Simulation summary

Crystal & System & Theory & Remark & Isotropic hyperfine constant a(²⁹Si) [MHz] & ²⁹Si anisotropic hyperfine parameter b (with A∥ = a + 2b) [MHz] \\
\hline
diamond cubic silicon & substitutional Zn complexed with Fe in an interstitial position (Zn_Si–Fe_i), charge 0, spin 2, about Cs symmetry, nucleus: Si with 4 Si at 2.34 to 2.41 Å and 1 Fe at 2.48 Å, 2.48 Å from the atom with the most spin, mean of 2 alike & PBEsol on HSE06 geometries & the isotropic part lacks core polarization & 1.97 & 1.19 \\
4H-silicon carbide & carbon–silicon divacancy (V_C–V_Si), 4H polytype, charge -1, spin 1/2, on the quasi-cubic site of C and the quasi-cubic site of Si, about Cs symmetry, nucleus: Si with 4 C at 1.78 to 1.91 Å, 3.69 Å from the atom with the most spin, mean of 2 alike & PBEsol on HSE06 geometries & a mean over unlike nuclei or directions; the isotropic part lacks core polarization & 5.17 & -0.18 \\